Crystal & System & Functional & Remark & Result \\
\hline
V_O + 2 H near the a-Al$_{2}$O$_{3}$/a-InGaZnO$_{4}$ interface & 0.4 Å from interface 2 on the amorphous Al$_{2}$O$_{3}$ side & TASK & one site in one model; the passivant doesn't stay bonded at the defect; includes a wider rearrangement of the stack; an unsure charge correction; the same calculation in HSE06 missed its lab check & thermodynamic transition level ε(+4/+2) relative to the valence band maximum of amorphous InGaZnO$_{4}$ 2.02 eV \\
near-interfacial V_O in an amorphous SiO$_{2}$/InGaZnO$_{4}$ bilayer, both layers amorphous & interface 2, depth 1.2 Å into a-InGaZnO$_{4}$, 3 indium neighbors & HISS & one site in one model; a metastable level in HSE06; the glass itself may hold the carrier; not converged with the cell's size; an unsure charge correction; the same calculation in HSE06 missed its lab check & thermodynamic transition level ε(-1/-2) relative to the valence band maximum of amorphous InGaZnO$_{4}$ 3.24 eV \\
an O vacancy near the interface of amorphous HfO2 on amorphous InGaZnO4 & 2.4 Å into the amorphous InGaZnO4 from interface 1, at a site bonded to 1 Ga + 2 In + 1 Zn & HSE06 hybrid DFT & one site in one model; a metastable level; the glass itself may hold the carrier; includes a wider rearrangement of the stack; this method missed its lab check & thermodynamic transition level ε(+1/0) relative to the valence band maximum of amorphous InGaZnO$_{4}$ 2.39 eV; separation between the amorphous InGaZnO$_{4}$ conduction-band edge and the +1/0 trap level, E$_{C}$ − E$_{t}$ 0.24 eV; thermodynamic transition level ε(+1/0) relative to the valence band maximum of amorphous HfO$_{2}$ 2.13 eV; separation between the amorphous HfO$_{2}$ conduction-band edge and the +1/0 trap level, E$_{C}$ − E$_{t}$ 3.42 eV \\